First-principles data

NaGeNS (Pmn21); r²SCAN+rVV10; formation energy: -0.64 eV per atom
TaSbO4 (Pna21); DFT (r2SCAN); calculated density: 7.49 g/cc; signed distance to the hull of all other phases (positive above): -35 meV/atom; cohesive energy per atom: 6.07 eV per atom [lab value: density 7.53 g/cm³ (stibiotantalite, calculated from X-ray cell)]
TlTaSe2 (P-6m2); r²SCAN+rVV10, from the optical spectrum; free-carrier plasma frequency ω_p: 3.84 eV
AcRuH3 (Pm-3m); DFT (PBEsol); Allen–Dynes logarithmic average frequency: 20.1 meV; London penetration depth λ_L in the clean limit: 43 nm; ξ_clean: 217 nm; superconducting gap variation over the Fermi surface: 57 %; λ × mean-squared phonon energy: 1835 meV²
Sc3FeC4 (Immm); DFT (r2SCAN); calculated density: 4.42 g/cc; cohesive energy per atom: 6.40 eV per atom; electronic DOS g(E_F): 0.252 per eV per atom
CaI3(SCN) (Pmn21); hybrid DFT (HSE06); calculated E_g: 1.74 eV
Pb2Ta2O7 (Cmc21); hybrid DFT (HSE06); formation energy: -2.31 eV per atom
BeCN2 (Fmm2); DFT (r2SCAN); formation energy: -0.47 eV per atom
L12 TiPd3; r²SCAN, for the best-conducting or the mean polarisation (remark: above a zero of ε1 at 0.38 eV that is too damped to count); energy of the lowest-lying plasmon mode for the most conducting or the mean polarization: 9.15 eV
Li2CuVS4 (P-42m); DFT (r2SCAN); V/N: 23.5 Å³/atom
CsMoReO7 (R3); hybrid DFT (HSE06); calculated smallest direct gap: 4.76 eV
TiSnO3 (R-3); hybrid DFT (HSE06); V/N: 17.1 Å³/atom
HfTiSn (P63/mmc); r²SCAN, from the Fermi surface; average Drude plasma frequency: 1.60 eV
YScRh2B4 (Pmn21); DFT (PBE); calculated density: 6.60 g/cc; signed distance to the hull of all other phases (positive above): 22 meV/atom; cohesive energy per atom: 6.34 eV per atom; electronic DOS g(E_F): 0.13 per eV per atom
AgBiSnS3 (Pmn21); HSE06 with spin-orbit coupling; Rashba spin-orbit coupling parameter at the bottom of the conduction band in HSE06: 1.36 eV Å; HSE06 single-axis weight of the spin polarisation at the bottom of the conduction band: 64 %; HSE06 overall share of conduction-band-edge spins along a single axis: 64 %; valley splitting at the valence band maximum (HSE06): 0.000 meV; HSE06+SOC band gap indirectness (E_dir − E_g): 0.03 eV
chalcopyrite AgFeSe2 (I-42d); r²SCAN+rVV10; DOS effective mass of electrons m_de: 1.63 m0; m*_e along the lightest axis: 1.19 m0; maximum directional electron effective mass: 1.91 m0; CB to CB+1 separation ΔE at the CBM k-point: 0.18 eV; hole density-of-states effective mass: 1.13 m0; hole effective mass in the lightest direction: 0.68 m0